Q: What does PBEsol give for monoclinic ordered Rb0.25Na0.75LiO (Pm) (remark: doubtful: the cell and its end members may not have kept one structure)?
A: The alloy formation enthalpy from the Pnma parent compounds RbLiO and NaLiO is 40.41 meV per atom.